DFT results

compound  symmetry  method  computed Eg [eV]
Al4RuNiY2  Amm2, No. 38  DFT-r2SCAN  0.00
CrAgTeO6  Cc, No. 9  DFT-HSE06  1.83
Na3Ba3As2P  P-62m  DFT-HSE06  1.42
Na2H2P2O7  Fddd, No. 70  DFT-HSE06  7.20
Ni4MnV  C2/m, No. 12  DFT-r2SCAN  0.00
TiS2Cl2  C2/m, No. 12  DFT-HSE06  1.94
V2Y3N6  I4/mmm, No. 139  DFT-r2SCAN  0.00
InTl3Li2Br6  C2/m, No. 12  DFT-HSE06  2.29
ThBa3S7  Imm2, No. 44  DFT-HSE06  2.89
Cr4AlAgSe8  F-43m, No. 216  DFT-HSE06  1.35
Ba2ZnScSe5  Cmc21  DFT-HSE06  0.00
CrCs2Se3  Cmcm, No. 63  DFT-HSE06  0.00
TcIn3Na3O8  R-3m, No. 166  DFT-HSE06  2.93
W4UC4  P4/m, No. 83  DFT-r2SCAN  0.00
CdP2O6  C2/c, No. 15  DFT-HSE06  6.14
RhMnLi3O6  C2, No. 5  DFT-HSE06  1.47